| Compound | Symmetry | System | expt. | Functional | Remark | Ionization potential (IP) [eV] |
|---|---|---|---|---|---|---|
| ScInO3 | R-3 | (0001) surface, 14.2 Å film | - | HSE06 | - | 7.13 |
| BiSbSe3 | R3m | sheet, 3 layers | - | HSE06 | doubtful | 5.64 |
| 2H-tin disulfide | - | ultrathin sheet, 2-layer slab | SnS2 (P-3m1): ionisation energy = 6.44 eV (single crystal, 300 K, slight surface contamination, possible band bending, XPS) | HSE06 | - | 7.31 |
| Li2PdO2 | Immm | (010) surface, 7.6 Å film | - | HSE06@PBE | - | 5.46 |
| strontium hydride (SrH2) | - | (111) slab, roughly 10 angstroms thick | - | WC | - | 3.95 |
| monoclinic GaAlO3 | #12 | (100) facet, slab thickness = 11.5 Å | - | SCAN | - | 7.08 |
| aluminum nitride (AlN) | - | (10-10) slab, roughly 14 angstroms thick | - | PBE | - | 5.62 |
| PtS2 | P-3m1 | sheet, 4 layers | - | PBE+D3(BJ) | - | 5.31 |